Calculated properties

crystal; space group; case; functional; lowest zone-centre optic mode frequency (negative when imaginary) [cm-1]; average electronic part of the relative permittivity; directionally averaged long-wavelength refractive index
RhSrKH6; F-43m; +3% biaxial strain in the (110) plane; DFT (PBEsol); 104.0; 3.663; 1.914